With PBEsol, we obtain for a Ru-on-Zn substitution in stannite-type Cu2ZnSnS4 (1 out of 5) a substitution energy E_sub of 2.40 eV. With r2SCAN+SOC, we obtain for a Pb-on-Sn substitution in LaAg2Sn intermetallic in P63/mmc (1 out of 8) (remark: doubtful: it includes the strain energy of another functional's geometry) a substitution energy E_sub of 0.28 eV. With LDA, we obtain for a F-on-O substitution (next to 2 Ru) in barium tantalum ruthenium oxide Ba2TaRuO6 in Cmmm (1 out of 18) (remark: doubtful: it includes the strain energy of another functional's geometry) a substitution energy E_sub of -0.09 eV. With vdW-DF3-opt2, we obtain for a Zr-on-Ta substitution in L12 TaRh3 (1 out of 8) (remark: doubtful: it includes the strain energy of another functional's geometry) a substitution energy E_sub of -0.45 eV.